| formula | system | functional | remark | ΔE<sub>B</sub>(Zn 1s, initial state) with respect to the pristine-film Zn average [eV] | Zn 1s BE shift (initial state only, same atom, defective minus pristine) [eV] |
|---|---|---|---|---|---|
| amorphous In-Zn oxide (In:Zn = 2:1) | Zn atom (bonded to 4 O; 3.57 Å from the defect) at an O vacancy holding one H (charge +1; as H on metal; the missing O was bonded to 4 In and 1 Zn; nearest metals Zn at 2.1 Å, In at 2.3 Å, In at 2.3 Å, In at 2.5 Å and In at 2.7 Å) | DFT-r2SCAN | not checked against measurements; a learned potential made the glass; without the cell's charged background, about 0.2 eV higher per unit of positive charge; with the core hole its sign may differ | 0.03 | 0.02 |
| gallium zinc oxide (amorphous, 1 Ga per 2 Zn) | Zn atom (bonded to 4 O; 2.46 Å from the defect) at interstitial H (charge +1; as a hydroxyl; nearest metals Zn at 2.3 Å, Zn at 2.5 Å, Ga at 2.6 Å, Zn at 2.8 Å and Zn at 2.9 Å) | DFT-r2SCAN | not checked against measurements; a learned potential made the glass; without the cell's charged background, about 0.2 eV higher per unit of positive charge; with the core hole its sign may differ | 0.21 | 0.23 |
| gallium zinc oxide (amorphous, 1 Ga per 5 Zn) | Zn atom (bonded to 4 O; 3.23 Å from the defect) at interstitial H (charge -1; as H on metal; nearest metals Zn at 1.6 Å, Zn at 1.8 Å, Zn at 3.1 Å, Zn at 3.2 Å and Ga at 3.3 Å) | DFT-r2SCAN | not checked against measurements; a learned potential made the glass; usually not the lowest form at this charge; without the cell's charged background, about 0.2 eV higher per unit of positive charge; with the core hole its sign may differ | 0.21 | 0.01 |
| amorphous Ga-Zn oxide (Ga:Zn = 1:1) | Zn atom (bonded to 4 O; 3.58 Å from the defect) at interstitial H (charge -1; as a hydroxyl; nearest metals Zn at 2.4 Å, Zn at 2.5 Å, Ga at 2.6 Å, Ga at 2.7 Å and Zn at 2.7 Å) | DFT-r2SCAN | not checked against measurements; a learned potential made the glass; metals trap two of the electrons; includes a lasting rearrangement of the glass; without the cell's charged background, about 0.2 eV higher per unit of positive charge; with the core hole its sign may differ | 0.20 | 0.01 |
| a-In–Ga–Zn–O with cation ratio In:Ga:Zn = 2:1:2 | Zn atom (bonded to 4 O; 2.53 Å from the defect) at interstitial H (charge +1; as a hydroxyl; nearest metals Zn at 2.5 Å, In at 2.7 Å, Zn at 2.7 Å, In at 2.8 Å and In at 3.5 Å) | DFT-r2SCAN | not checked against measurements; a learned potential made the glass; includes a lasting rearrangement of the glass; without the cell's charged background, about 0.2 eV higher per unit of positive charge; with the core hole its sign may differ | -0.09 | -0.13 |
| indium zinc oxide (amorphous, 1 In per 5 Zn) | Zn atom (neighbours O at 1.93, 1.94 and 2.02 Å; H at 1.69 Å; nearest metal Zn at 2.70 Å; 1.69 Å from the defect) at an O vacancy holding one H (charge +1; as H on metal; the missing O was bonded to 1 In and 3 Zn; nearest metals Zn at 2.0 Å, Zn at 2.2 Å, In at 2.6 Å, Zn at 2.7 Å and Zn at 3.2 Å) | DFT-r2SCAN | not checked against measurements; a learned potential made the glass; without the cell's charged background, about 0.2 eV higher per unit of positive charge; with the core hole its sign may differ | 0.47 | 0.59 |
| amorphous InGaZnO4 of low density (5.53 g/cm³) | Zn atom (bonded to 5 O; to 4 O without the defect; 3.85 Å from the defect) at an O vacancy (charge +2; the missing O was bonded to 1 In, 1 Ga and 2 Zn; nearest metals Zn at 1.5 Å, Ga at 2.3 Å, In at 2.4 Å, Ga at 3.2 Å and Zn at 3.3 Å) | DFT-r2SCAN | not checked against measurements; a learned potential made the glass; without the cell's charged background, about 0.2 eV higher per unit of positive charge; with the core hole its sign may differ | 0.18 | 0.18 |
| a-In–Ga–Zn–O with cation ratio In:Ga:Zn = 3:2:1 | Zn atom (bonded to 4 O; 3.53 Å from the defect) at an O vacancy (charge 0; the missing O was bonded to 3 In; nearest metals In at 1.7 Å, In at 2.0 Å, In at 2.3 Å, Ga at 3.0 Å and Ga at 3.5 Å) | DFT-r2SCAN | not checked against measurements; a learned potential made the glass; with the core hole its sign may differ | 0.07 | 0.05 |
| indium zinc oxide (amorphous, 1 In per 3 Zn) | Zn atom (bonded to 4 O; 3.17 Å from the defect) at interstitial H (charge +1; as a hydroxyl; nearest metals Zn at 2.4 Å, Zn at 2.5 Å, In at 2.6 Å, In at 2.9 Å and Zn at 2.9 Å) | DFT-r2SCAN | not checked against measurements; a learned potential made the glass; includes a lasting rearrangement of the glass; without the cell's charged background, about 0.2 eV higher per unit of positive charge; with the core hole its sign may differ | -0.15 | 0.00 |
| a-In–Ga–Zn–O with cation ratio In:Ga:Zn = 5:1:3 | Zn atom (bonded to 4 O; 2.81 Å from the defect) at interstitial H (charge -1; as a hydroxyl; nearest metals Zn at 2.5 Å, Zn at 2.8 Å, In at 2.8 Å, In at 2.8 Å and Zn at 2.8 Å) | DFT-r2SCAN | not checked against measurements; a learned potential made the glass; it may ionize in a larger cell; metals trap two of the electrons, and in HSE06 such forms are almost never as stable as charge +1; includes a lasting rearrangement of the glass; without the cell's charged background, about 0.2 eV higher per unit of positive charge; with the core hole its sign may differ | -0.02 | 0.00 |
| amorphous Ga-Zn oxide (Ga:Zn = 2:1) | Zn atom (neighbours O at 1.95, 1.99, 2.01 and 2.02 Å; nearest metal Zn at 2.94 Å; 2.43 Å from the defect) at interstitial H (charge +1; as a hydroxyl; nearest metals Ga at 2.4 Å, Zn at 2.4 Å, Ga at 2.6 Å, Ga at 3.1 Å and Ga at 3.3 Å) | DFT-r2SCAN | not checked against measurements; a learned potential made the glass; without the cell's charged background, about 0.2 eV higher per unit of positive charge; with the core hole its sign may differ | 0.70 | 0.40 |
| a-In–Ga–Zn–O with cation ratio In:Ga:Zn = 2:1:3 | Zn atom (bonded to 4 O; 3.34 Å from the defect) at interstitial H (charge -1; as H on metal; nearest metals Zn at 1.7 Å, In at 1.8 Å, Zn at 2.7 Å, Zn at 2.8 Å and Zn at 3.0 Å) | DFT-r2SCAN | not checked against measurements; a learned potential made the glass; usually not the lowest form at this charge; includes a lasting rearrangement of the glass; without the cell's charged background, about 0.2 eV higher per unit of positive charge; with the core hole its sign may differ | 0.39 | -0.02 |
| a-In–Ga–Zn–O with cation ratio In:Ga:Zn = 1:3:6 | Zn atom (neighbours O at 1.90, 1.91, 2.05 and 2.09 Å; nearest metal Zn at 2.88 Å; 2.42 Å from the defect) at interstitial H (charge +1; as a hydroxyl; nearest metals Zn at 2.3 Å, Zn at 2.4 Å, Zn at 2.8 Å, Zn at 2.9 Å and In at 2.9 Å) | DFT-r2SCAN | not checked against measurements; a learned potential made the glass; without the cell's charged background, about 0.2 eV higher per unit of positive charge; with the core hole its sign may differ | -0.12 | 0.41 |
| a-In–Ga–Zn–O with cation ratio In:Ga:Zn = 1:3:2 | Zn atom (bonded to 4 O; 2.50 Å from the defect) at interstitial H (charge -1; as a hydroxyl; nearest metals Ga at 2.4 Å, Zn at 2.5 Å, In at 2.6 Å, Zn at 2.8 Å and Zn at 2.8 Å) | DFT-r2SCAN | not checked against measurements; a learned potential made the glass; metals trap two of the electrons, and in HSE06 such forms are almost never as stable as charge +1; without the cell's charged background, about 0.2 eV higher per unit of positive charge; with the core hole its sign may differ | 0.47 | 0.28 |